crystal  symmetry  system  functional  result
Hf4ZnAl  C2/m  -  r²SCAN  R at λ = 450 nm 58 %; R at λ = 550 nm 55 %; R at λ = 633 nm 55 %; R at λ = 650 nm 55 %
Sc6CoIr5  Cmmm  -  r²SCAN  distance between the nearest scandium and cobalt atoms 2.75 Å; distance between the nearest scandium and iridium atoms 2.75 Å
potassium copper technetium bromide (KCu₂TcBr₈)  P1̄, #2  -  r2SCAN+rVV10  conduction-band effective mass at 2° to the b direction 3.6 m_0; me* at 19° from the ab-plane normal 10 m_0; electron effective mass at 12° from the normal to the bc plane 29 m_0
Zr-V-Co compound Zr₂VCo₂  Immm, #71  -  r²SCAN  Zr 4d PDOS at EF (states/eV/Zr atom) 0.80; V 3d PDOS at EF (states/eV/V atom) 0.96; Co 3d PDOS at EF (states/eV/Co atom) 0.50
Y3Cu4Sn2Si2  Immm  -  r²SCAN  Bader volume averaged over Y sites 15.6 Å^3; Bader volume averaged over Cu sites 16.1 Å^3; Bader volume averaged over Sn sites 24.6 Å^3; Bader volume averaged over Si sites 22.2 Å^3
La-Pt-Sn compound La₂PtSn₃  Cm, #8  -  r²SCAN  volume per atom 27 Å^3/atom
Sc-Ir-Pt-Ga compound Sc₂IrPtGa₄  Amm2, #38  193Ir Mössbauer spectrum  r²SCAN  Ir Mössbauer isomer shift with respect to iridium metal 0.42 mm/s
Ca3AuN  Pm-3m  -  r²SCAN  plasma frequency 3.50 eV; rms electron group velocity at EF 4.66 ×10⁵ m/s; ρ·λ 20.7 ×10⁻¹⁶ Ω m²